Calculated properties

According to HSE06, Co_Si in beta-carborundum (net spin 4 μB at charge -1 and 3 μB at charge -2) (remark: the spin is unsure; such barriers missed their lab check, and real ones can be far lower) has a classical electron trapping barrier from configuration-coordinate potential energy curves, defect charge -1 before capture of 0.00 eV and a Marcus barrier for conduction-band electron capture by the -1 charge state of 0.00 eV.

At the DD-r2SCAN level, Os_Cd in cubic cadmium(II) telluride (net spin 0 μB at charge +2 and 1 μB at charge +1) (remark: from an extrapolated curve; such barriers missed their lab check, and real ones can be far lower) shows a classical electron trapping barrier from configuration-coordinate potential energy curves, defect charge +2 before capture of 1.03 eV.

At the HISS level, the V_Ga–Zn_Ga center in indium gallium zinc oxide (No. 10) (with its cations ordered, net spin 3 μB at charge +1 and 2 μB at charge 0, in a metastable form at charge +1) (remark: the same atoms are lower as another defect; from an extrapolated curve; such barriers missed their lab check, and real ones can be far lower) shows a classical electron trapping barrier from configuration-coordinate potential energy curves, defect charge +1 before capture of 0.44 eV, a Marcus barrier for conduction-band electron capture by the +1 charge state of 0.62 eV, a classical activation energy for hole capture at charge 0, from the CC diagram of 0.01 eV and an Eb (Marcus), hole capture, q = 0 of 0.03 eV.

According to r2SCAN, Al_i in w-aluminium nitride (net spin 1 μB at charge 0 and 0 μB at charge -1, in a metastable form at charge 0) (remark: such barriers missed their lab check, and real ones can be far lower) has a classical electron trapping barrier from configuration-coordinate potential energy curves, defect charge 0 before capture of 0.09 eV and a Marcus barrier for conduction-band electron capture by the 0 charge state of 0.06 eV.

At the r2SCAN level, the S_O–F_O center in quartz (silicon(IV) oxide) (No. 154) (net spin 1 μB at charge 0 and 0 μB at charge -1, in a metastable form at charge -1) (remark: one charge is never the lowest (negative U); one vibration describes it poorly; such barriers missed their lab check, and real ones can be far lower) shows a classical electron trapping barrier from configuration-coordinate potential energy curves, defect charge 0 before capture of 0.00 eV, a Marcus barrier for conduction-band electron capture by the 0 charge state of 0.02 eV and an Eb (Marcus), hole capture, q = -1 of 0.86 eV.

At the DD-r2SCAN level, the H_i–F_O center in sapphire (aluminium oxide) (net spin 1 μB at charge +3 and 0 μB at charge +2, in a metastable form at charge +3) (remark: the pair isn't bound at some charges; such barriers missed their lab check, and real ones can be far lower) shows a classical activation energy for hole capture at charge +2, from the CC diagram of 0.03 eV and an Eb (Marcus), hole capture, q = +2 of 0.04 eV.

According to HSE06, interstitial O in HfZrO4 (Pc) (net spin 0 μB at charge +2 and 1 μB at charge +1, in a metastable form at charge +1) (remark: one charge is never the lowest (negative U); the carrier changes its orbital on the way; the host also self-traps holes; such barriers missed their lab check, and real ones can be far lower) has a classical activation energy for hole capture at charge +1, from the CC diagram of 0.21 eV.

According to r2SCAN, Fe_Zr in monoclinic zirconium oxide (No. 14) (net spin 5 μB at charge +1 and 4 μB at charge 0) (remark: the spin is unsure; from an extrapolated curve; such barriers missed their lab check, and real ones can be far lower) has a classical electron trapping barrier from configuration-coordinate potential energy curves, defect charge +1 before capture of 2.47 eV.

At the HISS level, Sb_Ga in 3C-gallium monophosphide (net spin 1 μB at charge +1 and 0 μB at charge 0) (remark: such barriers missed their lab check, and real ones can be far lower) shows a classical activation energy for hole capture at charge 0, from the CC diagram of 2.26 eV and an Eb (Marcus), hole capture, q = 0 of 1.72 eV.

According to HISS, the H_i–N_O center in β-gallia (No. 12) (on the O site with 3 Ga neighbours at a mean 1.87 Å, net spin 0 μB at charge +2 and 1 μB at charge +1, in a metastable form at charge +1) (remark: a lower electronic state was found; one charge is never the lowest (negative U); the pair isn't bound at some charges; the host also self-traps holes; such barriers missed their lab check, and real ones can be far lower) has a classical activation energy for hole capture at charge +1, from the CC diagram of 0.21 eV.

At the r2SCAN level, the V_N–P_Si center in β-trisilicon tetranitride (on the N site with 3 Si neighbours at a mean 1.74 Å, net spin 0 μB at charge -2 and 1 μB at charge -3) (remark: it has rearranged away from the named sites; such barriers missed their lab check, and real ones can be far lower) shows a classical electron trapping barrier from configuration-coordinate potential energy curves, defect charge -2 before capture of 0.01 eV and a Marcus barrier for conduction-band electron capture by the -2 charge state of 0.03 eV.

At the HSE06 level, Al on Ga's site next to Li on Ga's site in wurtzite GaN (P63mc) (net spin 1 μB at charge -1 and 0 μB at charge -2) (remark: the carrier changes its orbital on the way; such barriers missed their lab check, and real ones can be far lower) shows a classical electron trapping barrier from configuration-coordinate potential energy curves, defect charge -1 before capture of 0.47 eV, a Marcus barrier for conduction-band electron capture by the -1 charge state of 0.66 eV and an Eb (Marcus), hole capture, q = -2 of 0.08 eV.

At the r2SCAN level, the V_O–Ga_Zn center in wurtzite zinc monoxide (No. 186) (net spin 0 μB at charge +3 and 1 μB at charge +2, in a metastable form at charge +2) (remark: one charge is never the lowest (negative U); the pair isn't bound at some charges; such barriers missed their lab check, and real ones can be far lower) shows a classical activation energy for hole capture at charge +2, from the CC diagram of 0.01 eV.

According to DD-r2SCAN, N on B's site in BN (F-43m) (net spin 0 μB at charge +2 and 1 μB at charge +1) (remark: the carrier changes its orbital on the way; such barriers missed their lab check, and real ones can be far lower) has a classical activation energy for hole capture at charge +1, from the CC diagram of 0.02 eV.

According to DD-r2SCAN, Bi_La in A-lanthanum(III) oxide (net spin 0 μB at charge +2 and 1 μB at charge +1) (remark: one charge is never the lowest (negative U); one vibration describes it poorly; the host also self-traps holes; such barriers missed their lab check, and real ones can be far lower) has a classical activation energy for hole capture at charge +1, from the CC diagram of 0.06 eV and an Eb (Marcus), hole capture, q = +1 of 0.03 eV.

At the HISS level, V_O in alpha-quartz germanium oxide (net spin 1 μB at charge +1 and 0 μB at charge 0, in a metastable form at charge 0) (remark: one charge is never the lowest (negative U); such barriers missed their lab check, and real ones can be far lower) shows a classical electron trapping barrier from configuration-coordinate potential energy curves, defect charge +1 before capture of 0.17 eV, a Marcus barrier for conduction-band electron capture by the +1 charge state of 0.16 eV, a classical activation energy for hole capture at charge 0, from the CC diagram of 2.09 eV and an Eb (Marcus), hole capture, q = 0 of 1.52 eV.

According to HISS, Al on Hf's site next to Al on Hf's site in monoclinic HfO2 (P21/c) (net spin 1 μB at charge +1 and 0 μB at charge 0) (remark: the same atoms are lower as another defect; such barriers missed their lab check, and real ones can be far lower) has a classical electron trapping barrier from configuration-coordinate potential energy curves, defect charge +1 before capture of 2.20 eV and a Marcus barrier for conduction-band electron capture by the +1 charge state of 2.03 eV.

According to HSE06, V_Si in zircon (ZrSiO4) (net spin 0 μB at charge -2 and 1 μB at charge -3, in a metastable form at charge -3) (remark: one charge is never the lowest (negative U); such barriers missed their lab check, and real ones can be far lower) has a classical electron trapping barrier from configuration-coordinate potential energy curves, defect charge -2 before capture of 0.02 eV and a Marcus barrier for conduction-band electron capture by the -2 charge state of 0.02 eV.

At the HSE06 level, Al_As in cubic aluminium arsenide (net spin 0 μB at charge +4 and 1 μB at charge +3) (remark: one charge is never the lowest (negative U); from an extrapolated curve; such barriers missed their lab check, and real ones can be far lower) shows a classical electron trapping barrier from configuration-coordinate potential energy curves, defect charge +4 before capture of 1.45 eV.

According to HISS, Pt on Mg's site in MgO (Fm-3m) (net spin 0 μB at charge +2 and 1 μB at charge +1) (remark: the carrier changes its orbital on the way; from an extrapolated curve; such barriers missed their lab check, and real ones can be far lower) has a classical electron trapping barrier from configuration-coordinate potential energy curves, defect charge +2 before capture of 1.07 eV.

According to DD-r2SCAN, Co_Sn in rutile tin(IV) oxide (net spin 3 μB at charge 0 and 4 μB at charge -1, in a metastable form at charge 0) (remark: from an extrapolated curve; such barriers missed their lab check, and real ones can be far lower) has a classical activation energy for hole capture at charge -1, from the CC diagram of 0.04 eV.

According to DD-r2SCAN, H_i in bixbyite scandium(III) oxide (net spin 1 μB at charge 0 and 0 μB at charge -1) (remark: one charge is never the lowest (negative U); such barriers missed their lab check, and real ones can be far lower) has a classical electron trapping barrier from configuration-coordinate potential energy curves, defect charge 0 before capture of 0.79 eV, a Marcus barrier for conduction-band electron capture by the 0 charge state of 0.81 eV and an Eb (Marcus), hole capture, q = -1 of 0.19 eV.

At the r2SCAN level, Pt on Ti's site in rutile TiO2 (P42/mnm) (net spin 2 μB at charge +2 and 1 μB at charge +1) (remark: the spin is unsure; depends on the cell's size; the host also self-traps holes; from an extrapolated curve; such barriers missed their lab check, and real ones can be far lower) shows a classical activation energy for hole capture at charge +1, from the CC diagram of 0.08 eV and an Eb (Marcus), hole capture, q = +1 of 0.08 eV.

According to r2SCAN, the H_i–N_O center in bixbyite indium sesquioxide (No. 206) (net spin 1 μB at charge +3 and 0 μB at charge +2, in a metastable form at charge +3) (remark: it has rearranged away from the named sites; one charge is never the lowest (negative U); the pair isn't bound at some charges; one vibration describes it poorly; one charge would lose its carrier to a band; from an extrapolated curve; such barriers missed their lab check, and real ones can be far lower) has a classical electron trapping barrier from configuration-coordinate potential energy curves, defect charge +3 before capture of 0.08 eV and a Marcus barrier for conduction-band electron capture by the +3 charge state of 0.12 eV.